DFT results

Formula & Symmetry & Case & Method & Remark & Result \\
\hline
SiO2 on Si(001) under 1.5% biaxial tension & - & Si atom (bonded to 1 H at 1.49 Å and 4 O at 1.69 to 1.75 Å; bonded to the added H; 4.3 Å into the amorphous SiO2 from the interface) at interstitial H (charge -1; 5.3 Å into the amorphous SiO2 from the interface) in a stack & r2SCAN ΔSCF on HSE06 geometries & atoms' shifts narrowly missed their lab check; one small model of the interface; the frozen core made Si's shifts 12% too large in test molecules; includes this model's interface dipole & core-level Si 2p binding-energy shift (relative to the mean line inside the Si without the defect) 2.25 eV \\
cubic TaH2 & Fm-3m & - & PBEsol & - & lattice constant a 4.493 Å \\
Si(100)-(2×1):H with H–Si–Si–H dimers & - & N atom (in C6H18N3Zr; bonded to 2 C and Zr; one of 3 alike) of the adsorbed product of the step Si-H* + Zr(NMe2)4 → Si-Zr(NMe2)3* + HNMe2, surface concentration Γ = 0.85 nm⁻² & r2SCAN+rVV10 & the product may have lower forms & shortest bond length N-C 1.44 Å; longest bond length N-C 1.45 Å; bond length N-Zr 2.03 Å; height above the adsorbate-free surface's top heavy atom 3.5 Å \\
one Ir atom on a free-standing h-BN monolayer with a four-atom vacancy (one N atom plus its three nearest neighbors removed) & - & - & HSE06+rVV10 on r2SCAN+rVV10 geometries & the same calculation in r2SCAN+rVV10 missed its lab check & binding energy (at its deepest site, against the free atom, positive if bound) 8.38 eV; energy relative to an adatom on the pristine sheet (at its deepest site) -7.48 eV \\
low-density amorphous InGaZnO4 (5.53 g/cm³) & - & O atom (bonded to 1 In and 2 Ga; 3.31 Å from the defect) at an O vacancy holding two H (charge +2; as one H on metal and a hydroxyl; the missing O was bonded to 3 In and 1 Ga; nearest metals Ga at 1.9 Å, In at 2.3 Å, In at 2.4 Å, In at 2.6 Å and In at 3.5 Å) & LAK on r2SCAN geometries & such values missed their lab check; a learned potential made the glass; includes a lasting rearrangement of the glass & quadrupole coupling C_Q of ¹⁷O 4.20 MHz \\
Ta2O5 glass & - & one N2 molecule, lowest-energy site in one cell, centered 3.24 Å from the nearest atom of the pristine glass, shortest contact N–O 2.96 Å & r2SCAN on r2SCAN+rVV10 geometries & not checked against measurements; a learned potential made the glass & solution energy (from the free gas, negative if bound) -0.05 eV \\
orthorhombic NiSi(201) & Pnma & outer planes as cut: Si/Ni/Ni/Si at depths of 0.0/0.1/0.9/1.0 Å, axes: 5.2 × 3.4 × 5.6 Å & rev-vdW-DF2 & not checked against measurements & surface energy 2.28 J/m² \\
bare anatase TiO2(101) & - & C atom (bonded to 3 H and O) of intact adsorbed MeOH, coverage 0.86 per nm² & r2SCAN ΔSCF on r2SCAN+rVV10 geometries & - & core-level C 1s binding energy (from the vacuum level of the adsorbate-free surface, calibrated to one measured line) 292.32 eV \\
monoclinic HfO2 & P21/c & missing O atom adjacent to Hf-site La (VO–LaHf), charge 0, spin 1/2, on the O site with 3 Hf at a mean 2.08 Å, about C1 symmetry, nucleus: O with 3 Hf at 2.06 to 2.17 Å, 3.72 Å from the atom with the most spin & HSE06 & - & principal ¹⁷O hyperfine value (smallest in size) -7.72 MHz; principal ¹⁷O hyperfine value (middle in size) -8.12 MHz; principal ¹⁷O hyperfine value (largest in size) -13.6 MHz; core-polarization part of the isotropic ¹⁷O hyperfine coupling 1.07 MHz \\
amorphous Al2O3 with 7.2 OH per nm² & - & reaction O-H* + MoO2Cl2 → O-MoO2Cl* + HCl at a full inhibitor layer of acetylacetone (enol) (bound by Hacac + OH* → C5H7O2* + H2O; 3.6 per nm²), 1.11 nm² cell, gas at 10 Pa & transition-state theory on r2SCAN+rVV10 & not checked against measurements; one patch of a glass that a learned potential made; the slab has a lower form; with estimated vibrations & log10 of the net rate per site in s⁻¹, ignoring competing reactions (250 °C) -7.6; log10 of the net rate per site in s⁻¹, ignoring competing reactions (400 °C) -6.0; log10 of the net rate per site in s⁻¹, ignoring competing reactions (550 °C) -5.0 \\
organosilicate glass (SiCOH) with CH2 as a quarter of its bridges (modelled as Si32C16O48H32) & - & reaction Si-O + H2O → Si-OH + H-O of one molecule with one Si-O bond, at one 1.63 Å bond picked for a low transition state, with the attacked Si bonded to 4 O, and the leaving O to 2 Si at an angle of 134° to the bond, at the transition state & r2SCAN+rVV10 & the glass is a bond-switching model & Bader charge of the attacked Si 3.26 e; Bader charge of the leaving O -1.55 e; Bader charge of the molecule's O -1.42 e; Bader charge of the transferred H 0.66 e \\
gaseous Ru(CO)2(NH3) & - & name: amminedicarbonylruthenium & binary-encounter-Bethe (BEB) theory on Hartree-Fock orbitals with an ωB97M-V threshold & not checked against measurements; Hartree-Fock's electronic state may differ from DFT's & total electron-impact ionization cross section at 50 eV 14.0 Å²; total electron-impact ionization cross section at 70 eV 15.1 Å²; total electron-impact ionization cross section at 100 eV 15.0 Å²; total electron-impact ionization cross section at 200 eV 12.4 Å²; total electron-impact ionization cross section at 500 eV 7.57 Å²; total electron-impact ionization cross section at 1000 eV 4.66 Å² \\
ZrSi2 & Cmcm & jump of one host Si atom into a neighboring Si vacancy, 3.47 Å jump with fractional vector 0, 0.2, -0.5, from the 4c Si site whose nearest neighbor is Si at 2.39 Å to the 4c Si site whose nearest neighbor is Si at 2.60 Å & PBEsol + a wind-force scattering model & the same calculation in r2SCAN missed its lab check; the scattering model may not suit this case; its sign is often wrong in transition metals & electron-wind coefficient K, the wind's effective charge times the resistivity (negative if pushed along the electron flow) (current along the jump) -26 μΩ cm \\
amorphous WO3 with 4.1 OH/nm² (model of the native oxide on W) & - & reaction MoOF4 → MoOF3* + F*, cell footprint 1.46 nm² & rev-vdW-DF2//r2SCAN+rVV10 & not checked against measurements; one patch of a glass that a learned potential made; other bonds change too & reaction energy (from the separated reactants to the adsorbed products) -0.60 eV \\
added Ag atom in a-Ti37Al27C36 & - & initially placed in the largest voids and relaxed, averaged over sites & r²SCAN & a learned potential made the glass & magnetic moment of Ag (at the easiest hop's saddle) 0.0 μB; distance from Ag to its nearest atom (at the easiest hop's saddle) 2.35 Å \\
the reaction Cu(CH3)* + H* → Cu* + CH4* on Al-terminated θ-CuAl2(001) & - & - & harmonic transition-state theory on optB88-vdW//rev-vdW-DF2 & the same calculation in rev-vdW-DF2 missed its lab check on barriers; the surface itself rearranges; the saddle is only one stage's, and another may be higher; DFT didn't follow the whole path & log10 of the backward rate constant in s⁻¹ (300 °C, per site at unit coverages) 1.8 \\